Calculated properties

When a vacancy of O in hexagonal La2O3 [P-3m1] (on the O site with 4 La neighbours at a mean 2.39 Å, net spin 1 μB at charge -1 and 2 μB at charge -2, in a metastable form at charge -1) is calculated with r2SCAN meta-GGA (remark: one charge is never the lowest (negative U); the spin is unsure; from an extrapolated curve; such values missed their lab check), the relaxation energy in charge state -2, from the equilibrium geometry of charge state -1 is 0.63 eV and the Huang–Rhys S of the final charge state -2 after a vertical transition at the geometry of charge state -1 is 20. When a vacuum-separated HfO$_{2}$ (110) slab containing 2 cation planes and constructed from the nonpolar orthorhombic structure (space group Pbcn) (pristine surface, indexed using lattice parameters 4.9, 5.7 and 5.2 Å) is calculated with r²SCAN+rVV10 (remark: this method missed its lab check), the cation layer 1–2 spacing change vs. bulk (layer 1 at surface, avg. of both sides) is -1.1 %.